Computed values

compound, space group, case, theory, remark, result
c-[C(C(C)(CH2))CHCHC(CH2)CHCH]* + O* → c-[C(C(C)(CH))CHCHC(CH2)CHCH]* + OH* on Ru(0001), -, -, harmonic transition-state theory on RPBE//rev-vdW-DF2, -, "200 °C forward rate constant per site at unit coverages, log10(k/s⁻¹) -4.0; 300 °C forward rate constant per site at unit coverages, log10(k/s⁻¹) -1.0; 400 °C forward rate constant per site at unit coverages, log10(k/s⁻¹) 1.2; log10 of the reverse rate constant in s⁻¹ at 300 °C, per site at unit coverages 6.6"
TaC, Fm-3m, slip by 1/2[1-10] on (111), LDA on r2SCAN geometries, not checked against measurements, unstable stacking fault energy γ_usf with in-plane relaxation also allowed 1761 mJ/m²